At the DFT (LDA) level, BaPbTiSnO6 [F-43m] (+2.4% uniaxial strain along [001]) shows a computed bandgap of 2.93 eV.
At the rev-vdW-DF2 level, HfSnS4 [#156] (+2.25% shear, axes [1-100] and [11-20]) shows a computed bandgap of 0.99 eV.
At the DFT (LDA) level, Zr3VC4 [#221] (+1% isotropic strain within the (110) plane) shows a computed bandgap of 0.00 eV.
According to DFT-PBE, anatase TiO2 [I41/amd] has a computed bandgap of 2.11 eV. As measured, it has a band gap of 3.2 eV (anatase).
According to HSEsol, Hf3Si3N8 [P-6] (on the lattice of Ge3Si3N8) has a computed bandgap of 2.08 eV.
According to DFT-PBE, Hf4TiC2N3 [R3m] (-0.75% uniaxial strain along [0001]) has a computed bandgap of 0.00 eV.
At the DFT (LDA) level, Al2CO [#187] shows a computed bandgap of 1.84 eV.
According to HSEsol, TaWO4 [#31] has a computed bandgap of 0.00 eV.